According to rev-vdW-DF2//r2SCAN+rVV10, the reaction Ru(chd)(CO)3 → C9H7O3Ru* + H* (by C-H scission, on the surface's metal atoms; Ru(chd)(CO)3 = tricarbonyl(1,3-cyclohexadiene)ruthenium) at a full inhibitor layer of butanethiol (bound by BuSH → C4H9S* + ½ H2; 5.6 per nm²) on bare (100) face of TiN (lateral cell area: 1.78 nm²) (remark: not checked against measurements; from a constrained structure, not a true saddle; the inhibitors move aside, over an unknown barrier; the reference layer relaxed to a lower form) has a transition-state energy referenced to the reactants at infinite separation of 5.32 eV and a ΔETS, inhibited minus uninhibited surface, each at its best site of 5.18 eV.
At the PBE0-D3(BJ) level, the gas-phase reaction InH2(nPr) → InH + C3H8 (remark: not checked against measurements) shows a molar enthalpy of reaction, Δ_rH_m, at 298 K of -23.8 kJ mol⁻¹ and an entropy change of the reaction at 298 K and 1 bar of 119 J/(mol K).
According to r2SCAN on r2SCAN+rVV10 geometries, Li substituting for Al at the 180° domain wall on (11-20) in wurtzite AlN (armchair-oriented inversion boundary, net defect charge -2 e, 107 Å² of interface per defect) (remark: not checked against measurements; uncorrected for its images' field, which can attract the wall) has an Eb to the domain wall (positive if attractive) of 0.112 eV and a magnitude of the energy change of the defect from one domain to the other of 0.000 eV.
According to transition-state theory on HSE06-D3(BJ)//r2SCAN+rVV10, the reaction O-H* + HfCp(OMe)3 → O-Hf(C5H5)(OMe)2* + MeOH (HfCp(OMe)3 = (cyclopentadienyl)trimethoxohafnium) at a full inhibitor layer of (dimethylamino)trimethylsilane (bound by SiMe3(NMe2) + H* → SiC3H9* + C2H7N; 2.8 per nm²) on amorphous SiO2 with 4.1 OH per nm² (1.45 nm² cell, gas at 10 Pa) (remark: not checked against measurements; one patch of a glass that a learned potential made; the slab has a lower form; with estimated vibrations) has a log10(r_net / s⁻¹) per site at 150 °C, competing reactions neglected of -16.6, a log10(r_net / s⁻¹) per site at 250 °C, competing reactions neglected of -14.8 and a log10(r_net / s⁻¹) per site at 350 °C, competing reactions neglected of -13.6.
According to HSE06, Zn at an interstitial site in calcium difluoride (space group Fm-3m, no. 225) has a shortest Zn–F bond length, q = +2 of 2.15 Å, a shortest Zn–F bond length, q = 0 of 2.50 Å and a shortest Zn–F bond length, q = -2 of 2.56 Å.
According to CCSD(T)//PBE0-D3(BJ), the gas-phase reaction HfCl4(C2H4) → HfCl4 + C2H4 (remark: not checked against measurements) has a bond dissociation energy at 298 K (as an enthalpy) of 14.9 kJ mol⁻¹.
At the HSE06 level, oxygen interstitial (O_i) in low-density amorphous InGaZnO₄, density 5.24 g/cc (at a site where it rests at charge 0 as a peroxide ion, with O bonded to Ga at 1.94 Å, Ga at 1.97 Å, and O bonded to Zn at 1.97 Å, In at 2.34 Å, Fermi level at the conduction band minimum, against ½O2) (remark: a learned potential made the glass; not checked against measurements, and a related check on crystals missed; one site in one model; includes a lasting rearrangement of the glass) shows a formation energy in charge state -2 of -0.83 eV.
According to r2SCAN on r2SCAN+rVV10 geometries, intact adsorbed BuNH2 on O-covered Mo(110) (0.50 ML, threefold sites, 2×1) (surface coverage 0.89 nm⁻²) has a Φ (with adsorbate) of 4.06 eV.
According to LAK, a Ti vacancy in a stack of orthorhombic Hf0.5Zr0.5O2 between TiN(111) electrodes with 5.6 more O per nm² (depth in electrode 2.3 Å (from interface 1), coordination 6 N, sheet density 6.3×10¹³ cm⁻²) (remark: one site in one model; not checked against measurements) has a formation energy at the electrode's Fermi level (against hcp Ti) of 2.39 eV.
At the r2SCAN level, Al-site C in aluminium arsenide (q = +1) shows an off-center displacement of C of 0.00 Å.
At the scalar-relativistic LDA level, the V + Rh system (two neutral atoms in free space) (lowest state found, head-on (180° c.m. scattering), c.m. energies) (remark: not checked against measurements) shows a minimum interatomic separation R_min in a collision at 1000 eV of 0.593 Å and a minimum interatomic separation R_min in a collision at 3000 eV of 0.4107 Å.
According to r2SCAN molecular dynamics, the Ge PKA in germanium (space group Fd-3m, no. 227) (E_PKA = 27.1 eV, one run, T = 0 K, 144 atoms, CN = 4 (Ge), initial velocity along [0.69 1 -0.38], 54° off the PKA→bonded neighbor vector, impact parameter b = 1.3 Å to Ge 4.5 Å ahead) has a distance between the recoiling atom and its original site 669.98 fs into the recoil of 7.26 Å.
According to r2SCAN, Ru-site vanadium in ruthenium monoaluminide (space group Pm-3m, no. 221) has a point-defect relaxation volume from a 216-site supercell calculation of 2.7 Å3, a d_min(defect–Ru) of 2.63 Å, a V defect-atom offset from the site center, Δr of 0.19 Å and a Bader charge of the V defect atom of 0.81 e.
According to ωB97M-V//PBE0-D3(BJ) in PySCF, the gas-phase reaction SiBr3N(CH3)2 → CH3NCH2 + SiHBr3 (remark: not checked against measurements) has a 298 K enthalpy of reaction of 169.6 kJ mol⁻¹.
At the PBEsol ΔSCF on r2SCAN+rVV10 geometries level, a Si atom (in C3H9Si; bonded to 3 C, and to Pd of the surface) of the adsorbed product of the step SiMe3(NMe2) → SiMe3* + NMe2* on adsorbate-free Pd(111) (surface coverage 0.95 nm⁻²) (remark: not checked against measurements; the product may have lower forms) shows a core-level Si 2p3/2 binding-energy shift (relative to Si bonded to N and 3 C in gaseous SiMe3(NMe2), after adding the adsorbate-free surface's work function) of -1.15 eV.
According to vdW-DF2, Pt(MeCp)Me3 adsorbed on bare Co(0001) (coverage 1.19 per nm², reacted: split into PtC7H10 (on Co) and 2 × CH3 (on Co), 5 Pt-C bonds opened) (remark: the same calculation in r2SCAN+rVV10 missed its lab check; other products may be lower) has an energy of reactive adsorption from the gas phase, negative for exothermic adsorption of -1.33 eV.